At the LDA level, Rh₂AlGa (space group Fm-3m) (1:1 superlattice) shows a DOS within ~0.4 eV of E_F of 0.414 states/eV per atom.

At the vdW-DF-cx level, Zn₃Co (space group I4/mmm) (remark: doubtful: it includes the strain energy of another functional's geometry) shows an enthalpy of formation of -0.13 eV atom⁻¹.

At the r²SCAN+rVV10 level, Ti₂RhAu₃ (space group P4mm) shows a DOS within ~0.4 eV of E_F of 0.633 states/eV per atom.

According to PBEsol+DMFT, MnSe (space group P6₃/mmc) (remark: not the ground state) has a largest local d moment surviving at long times in the paramagnet of 4.668 Bohr magnetons and a maximum instantaneous local moment of a d shell of 4.701 Bohr magnetons.

At the PET-MAD-S 1.6 (machine-learned potential) level, AgCu₂I₄ (space group P-42m) shows a V/N of 32.4 A^3/atom.

According to rev-vdW-DF2, a sheet of CdBr2 (two layers, parallel, Br over Br) has an interlayer binding energy of the bilayer of 0.120 J/m^2.

According to TM, Rh₄Ni (space group I4/mmm) has a DOS within ~0.4 eV of E_F of 1.503 states/eV per atom.

At the TM level, Fe₃CoAl₂In₂ (space group P4mm) (2:2 superlattice) shows a net spin moment of 0.58 μ_B/atom.

According to r²SCAN, AgHgAlGaO₄ (space group P-6m2) (2:2 superlattice) has a density of 8.042 g cm⁻³, an average nearest-neighbor distance of 2.031 Å, an a-axis length of 2.943 Å, a lattice constant c of 25.83 Å, an avg. distance from Al to its 6 NNs of 1.940 Å and an avg. distance from Ga to its 6 NNs of 1.983 Å.

At the SevenNet-0 (machine-learned potential) level, HfTi₂N (space group Cmc2₁) shows a V/N of 15.1 A^3/atom.

According to HSE06+D3, a sheet of SiS2 (two layers, turned 180°, S over S) has a theoretical smallest direct gap of 2.913 eV and an interlayer binding energy of the bilayer of 0.178 J/m^2.

According to r²SCAN, BaMgPH (space group P3m1) has an enthalpy of formation of -0.96 eV atom⁻¹.

At the WC level, YSeS (space group Pmmm) (1 + 1 superlattice) shows a median optical excitation energy of 4.615 eV.

According to r²SCAN, Rb₄CuAgP₂ (space group Amm2) (2:2 superlattice) has a m_e* of 0.42 m0.

At the rev-vdW-DF2 level, Ga4TeSeS2 (space group P3m1) (2 + 2 superlattice) shows a V/N of 24.8 A^3/atom.

According to HSE06, Si₂Ge₂N₄SO (space group Cm) (1:1 superlattice) has an avg. distance from Ge to its 3 NNs of 1.799 Å and an avg. distance from Si to its 3 NNs of 1.731 Å.